Calculated properties

Task: estimate the PBE result for WTi3Si4 (Pmm2).
Answer: enthalpy of formation -0.39 eV per atom

Q: What does PBEsol give for HfTiOs2As2 (Amm2) (+0.5% (100) biaxial strain) (remark: doubtful: the average over energy may be far from the value at the Fermi level itself, and can even change the other way)?
A: The DOS within ~0.4 eV of EF is 0.574 states/eV per atom.

Task: estimate the PET-OMAD-S (machine-learned potential) result for Mo2Ti2Si3Ge (Pm) (+1% (001) biaxial strain).
Answer: cell volume per atom 15.0 Å³ per atom

Task: estimate the r²SCAN result for Ta2W2S5Se3 (Cm) (+4.5% (100) biaxial strain).
Answer: DOS within ~0.4 eV of EF 0.361 states/eV per atom

Q: What does PBE give for SrGeO3 (strontium germanate) (R32)?
A: The enthalpy of formation is -1.94 eV per atom.

Q: What does PBEsol give for CsGaOSe (Pmm2) (at 1.5 GPa)?
A: The DOS within ~0.2 eV of EF is 0.217 states/eV per atom and the ⟨vF⟩ is 3.429 10⁵ m/s.

Task: estimate the SevenNet-0 (machine-learned potential) result for Ga2ScAlO6 (P4/mmm).
Answer: cell volume per atom 11.8 Å³ per atom

Q: What does PBE give for BaSrV2S6 (P-6m2)?
A: The magnetic moment per atom is 0.15 μB per atom.